First-principles data

Within r2SCAN+rVV10, bis(cyclopentadienyl)dimethylhafnium adsorbed on a full inhibitor layer of acetylacetone (enol) (bound by Hacac → C5H7O2* + ½ H2; 2.7 per nm²), less one molecule per cell, on bare W(110) surface (1.48 nm² surface unit cell) is found to have a shortest distance from the molecule's C to the surface's W of 2.21 Å, a height of the precursor's Hf above the undisturbed layer's top heavy atom of 1.0 Å and a net Bader charge of the adsorbed molecule of -1.11 e.